Simulation summary

Compound & Symmetry & Method & Calculated band gap [eV] \\
\hline
Pt$_3$PdIr$_4$ & I4/mmm & LDA & 0.00 \\